formula & symmetry & system & functional & remark & result \\
\hline
4H-Ge(0001) surface & #194 & 6.7 Å film, hydrogen-capped & DFT-LDA & - & ionisation energy 4.17 eV \\
PbCd5Se2S3Te & Cm & - & PET-OMat-S+D3(BJ) (machine-learned potential) & - & E$_{form}$ -0.50 eV/atom \\
CdZnSn$_2$O$_6$ (cadmium zinc tin oxide) & #146 & - & GGA-PBE & doubtful & total (electronic + ionic) dielectric constant 15.4 \\
HfTiSi$_4$ (hafnium titanium silicide) & #13 & - & PET-OMAD-S (machine-learned potential) & - & V/N 14.8 Å³ per atom \\
Ge4Si3C & Cm & (010) surface, 7.5 Å film & GGA-PBEsol & - & surface energy 0.88 J m⁻² \\
Bi$_2$Sb$_2$SeTe$_2$S$_3$ & - & $\mathrm{Si_{Sb}}$ defect (3-fold site) in a sheet, 25% Si & GGA-PBE & - & ionisation energy 5.00 eV \\
VNbO$_4$ (vanadium niobium oxide) & #109 & (110) face, 4.7 Å film & PBE+U & - & calculated energy band gap 1.65 eV \\
HgZnO2 & Cmmm & (110) surface, 6.1 Å film & GGA-PBE & - & average nearest-neighbor distance 2.004 Å; slab thickness between the outermost nuclei 3.660 Å; minimum atomic pair distance r$_{min}$ 1.963 Å \\